Computed values

When Se (space group P21) is calculated with PET-MAD-S 1.6+D3(BJ) (machine-learned potential) (remark: doubtful; without LO-TO splitting), the top optical phonon is 262 cm-1. Measurements on Se (trigonal, P3121) find a highest zone-centre phonon of 237 cm⁻¹ (A1 Raman).
We ran DFT (PBEsol) on LaAg (space group Pm-3m) (on the lattice of LaIn) (remark: without LO-TO splitting) and found that its top optical phonon is 77 cm-1.
We ran DFT (r2SCAN) on Y3NiAg2 (space group #123) (remark: without LO-TO splitting) and found that its top optical phonon is 171 cm-1.
When Sb2GeS (space group #122) is calculated with DFT (PBEsol) (remark: without LO-TO splitting), the top optical phonon is 193 cm-1.
We ran DFT (PBEsol) on HfWTi2Si4 (space group Pm) (remark: without LO-TO splitting) and found that its top optical phonon is 462 cm-1.
When SrLa2S2F4 (space group #139) ((001)-plane biaxial strain: +0.5%) is calculated with hybrid DFT (HSE06) (remark: without LO-TO splitting), the top optical phonon is 376 cm-1.
When C3Si (space group Pmma) is calculated with hybrid DFT (HSE06) (remark: without LO-TO splitting), the top optical phonon is 1165 cm-1.
We ran DFT (PBEsol) on TaNb6Au (space group #200) (remark: without LO-TO splitting) and found that its top optical phonon is 258 cm-1.
When NbPt (space group Pmma) (-1.6% uniaxial strain along [001]) is calculated with SevenNet-0 (machine-learned potential) (remark: without LO-TO splitting), the top optical phonon is 192 cm-1.
When Fr2ZnF4 (space group #139) is calculated with HSEsol+SOC (remark: without LO-TO splitting), the top optical phonon is 407 cm-1.
We ran r2SCAN+D3(BJ) on K2PI5 (space group #107) (remark: without LO-TO splitting) and found that its top optical phonon is 341 cm-1.
When RbCsMgBrCl3 (space group #107) ((001) in-plane biaxial strain of +3%, no out-of-plane cell relaxation) is calculated with PBEsol+D3(BJ)+SOC (remark: without LO-TO splitting), the top optical phonon is 280 cm-1.
When Ti2PtPdGa2 (space group P-6m2) (at 12 GPa) is calculated with DFT (r2SCAN) (remark: without LO-TO splitting), the top optical phonon is 332 cm-1.
When rubidium calcium bromide (space group #221) is calculated with DFT (LDA) (remark: without LO-TO splitting), the top optical phonon is 240 cm-1.
When ZrPt3Si2 (space group #191) is calculated with hybrid DFT (HSE06) (remark: without LO-TO splitting), the top optical phonon is 426 cm-1.
We ran DFT (PBEsol) on Hf2RuCu (space group #225) (+1.6% strain applied along the [110] axis) (remark: without LO-TO splitting) and found that its top optical phonon is 164 cm-1.